Simulation summary

α-cristobalite SiO₂(101) with 4.9 Q³ silanols/nm², O atom (in H5O3Si2; bonded to H and O; accepting an H bond from O, donating an H bond to O) of the adsorbed product of the step O-SiH2(SiH3)* + O3 → O-SiH(SiH3)(OOOH)* (earlier: Si3H8 binds at O-H and loses SiH3 as SiH4), adsorbed at a surface density of 0.61 × 10¹⁴ per cm²
functional: r2SCAN on r2SCAN+rVV10 geometries
remark: the product may have lower forms
Bader charge of O (ground state): -0.63 e

TiC (titanium carbide) [Fm-3m], V_Ti–O complex, 5 Ti and 2 C around the O atom, C of the host moved out of lattice position
functional: r2SCAN
Bader charge of O: -1.33 e
Bader volume of O: 10.6 Å³

monoclinic ZrO2 [P21/c], Si on Zr's site next to Ti on Zr's site, charge 0, atom: O with 1 Si at 1.66 Å, 1 Zr at 2.20 Å and 1 Ti at 2.25 Å, 1.7 Å from the defect
functional: r2SCAN
Bader charge of O (ground state): -1.46 e
change in the Bader charge of O (from the perfect crystal): -0.16 e

bare Pt(111), O atom (bonded to 3 Pt of the surface) of reacted N2O (split into N2 (on Pt) and O (on Pt)), coverage 0.94 per nm²
functional: r2SCAN on r2SCAN+rVV10 geometries
remark: other products may be lower
Bader charge of O (ground state): -0.70 e
Bader charge of O (with the core hole, counting its charge): -0.61 e
adsorbate's gain of Bader electrons with the core hole (which overstates the charge transfer): 0.92

bixbyite In2O3 [Ia-3], Zn on In's site next to Zn on In's site, charge 0, on the In site with 6 O at 2.13 to 2.23 Å, atom: O with 1 O at 1.52 Å, 1 Zn at 2.06 Å and 2 In at 2.43 to 2.45 Å, 2.1 Å from the defect
functional: r2SCAN
Bader charge of O (ground state): -0.72 e
change in the Bader charge of O (from the perfect crystal): 0.57 e

TiN(111)/o-Hf₀.₅Zr₀.₅O₂/TiN(111) capacitor, O atom (bonded to 2 Zr at 1.99 to 2.15 Å and 1 Ti at 2.09 Å; 3.0 Å from the defect's centre; 1.9 Å into the orthorhombic Hf0.5Zr0.5O2 from the electrode's outer plane that the polarization points towards) at interstitial H (1.8 Å into the orthorhombic Hf0.5Zr0.5O2 from the electrode's outer plane that the polarization points towards) in a stack
functional: r2SCAN
remark: one small model of the interface; the stack's own moments are left out
Bader charge of O (ground state): -1.35 e
gain of electrons on the atom with a core hole (in the bands within about 1 eV of the Fermi level): -0.01

hydroxyl-covered α-Al₂O₃(1-102) bearing 4.1 bridging and 4.1 terminal OH per nm², O atom (bonded to H and C, and to Al of the surface; accepting an H bond from O, donating an H bond to O) of intact adsorbed MeOH, adsorbed at a surface density of 0.82 × 10¹⁴ per cm²
functional: r2SCAN on r2SCAN+rVV10 geometries
Bader charge of O (ground state): -1.34 e
Bader charge of O (with the core hole, counting its charge): -0.80 e
adsorbate's gain of Bader electrons with the core hole (which overstates the charge transfer): 0.18

HfZrO₄ (hafnium zirconium oxide) [Pc], Mg_Hf-Sr_Hf pair, polar orthorhombic phase, alternating Hf/Zr (001) layers, charge state 0
functional: r2SCAN
Bader charge of O (one atom 3.2 Å from the defect's centre): -1.33 e
Bader charge of O (one atom 3.3 Å from the defect's centre): -1.36 e
Bader charge of O (one atom 3.7 Å from the defect's centre): -1.38 e
Bader charge of O (mean over 2 atoms 3.8 Å from the defect's centre, the lower in value of 2 sorts there): -1.35 e
Bader charge of O (one atom 3.8 Å from the defect's centre, the higher in value of 2 sorts there): -0.76 e
Bader charge of O (one atom 4.1 Å from the defect's centre): -1.32 e

GaAs (gallium arsenide) [F-43m], O substituting for As at the (110) antiphase boundary, laterally displaced from the ideal structure, net charge +1 e (e > 0)
functional: r2SCAN (VASP)
remark: the charge may not stay on the guest
Bader charge of O (on the site nearest the fault plane): -1.2 e
shortest O-Ga distance (on the site nearest the fault plane): 1.949 Å
displacement of O off its site (on the site nearest the fault plane): 0.81 Å
Bader charge of O (far from the fault): -1.2 e
shortest O-Ga distance (far from the fault): 2.015 Å
displacement of O off its site (far from the fault): 0.47 Å

bare Al(111), O atom (in CO; bonded to C) of the adsorbed product of the step Ni(CO)4 → Ni(CO)3* + CO*, coverage 0.91 per nm²
functional: r2SCAN on r2SCAN+rVV10 geometries
remark: the product may have lower forms
Bader charge of O (ground state): -1.11 e
Bader charge of O (with the core hole, counting its charge): -0.73 e
adsorbate's gain of Bader electrons with the core hole (which overstates the charge transfer): 1.14

ZrSiO₄ [I4₁/amd], La_Zr defect, q = -1
functional: r2SCAN
Bader charge of O (mean over 4 atoms 2.3 Å from the defect's centre): -1.49 e
Bader charge of O (mean over 4 atoms 2.5 Å from the defect's centre): -1.50 e
Bader charge of Si (mean over 2 atoms 3.1 Å from the defect's centre): 3.19 e
Bader charge of Zr (mean over 4 atoms 3.7 Å from the defect's centre): 2.75 e
Bader charge of Si (one atom 3.7 Å from the defect's centre): 3.19 e

O-covered Mo(110) (0.50 ML, threefold sites, 2×1), O atom (in C13H17HfO; bonded to C and Hf, and to Mo of the surface) of reacted Hf(MeCp)2Me(OMe) (split into C13H17HfO (on Mo and O) and CH3 (on Mo)), adsorbed at a surface density of 0.55 × 10¹⁴ per cm²
functional: r2SCAN on r2SCAN+rVV10 geometries
remark: other products may be lower
Bader charge of O (ground state): -1.21 e
Bader charge of O (with the core hole, counting its charge): -0.74 e
adsorbate's gain of Bader electrons with the core hole (which overstates the charge transfer): 0.46

clean Ta(110), O atom (in C5O5W; bonded to C; one of 2 alike) of reacted W(CO)6 (split into C5O5W (on Ta) and CO (on Ta)), adsorbed at a surface density of 0.81 × 10¹⁴ per cm²
functional: r2SCAN on r2SCAN+rVV10 geometries
remark: other products may be lower; a charge-transfer final state, so the main line may lie higher
Bader charge of O (with the core hole, counting its charge): -0.72 e
adsorbate's gain of Bader electrons with the core hole (which overstates the charge transfer): 0.87

(2×2)-O/Ru(0001) (0.25 ML, hcp hollow), surface O atom (bonded to 3 Ru, and to Hf of the adsorbate; 0.1 Å above the adsorbate-free surface's top heavy atom) beside intact adsorbed Hf(NEtMe)4, adsorbed at a surface density of 0.57 × 10¹⁴ per cm²
functional: r2SCAN on r2SCAN+rVV10 geometries
Bader charge of O (ground state): -1.07 e
Bader charge of O (with the core hole, counting its charge): -0.75 e

hydroxylated wurtzite ZnO(0001), with 5.6 bridging OH per nm², surface O atom (bonded to H and Zn, and to Sn of the adsorbate; 0.7 Å above the adsorbate-free surface's top heavy atom) beside the adsorbed product of the step O-H* + Sn(OMe)4 → O-Sn(OMe)3* + MeOH, coverage 0.92 per nm²
functional: r2SCAN on r2SCAN+rVV10 geometries
remark: the slab has an unscreened polarization field; the product may have lower forms
Bader charge of O (ground state): -1.28 e
Bader charge of O (with the core hole, counting its charge): -0.82 e

pristine (0001) facet of hexagonal-phase La₂O₃, surface O atom (bonded to La, and to C of the adsorbate; 1.8 Å above the adsorbate-free surface's top heavy atom) beside intact adsorbed Mo(CO)6, adsorbed at a surface density of 0.83 × 10¹⁴ per cm²
functional: r2SCAN on r2SCAN+rVV10 geometries
remark: a bond of the surface opens; a little less sure, as it converged slowly
Bader charge of O (with the core hole, counting its charge): -0.75 e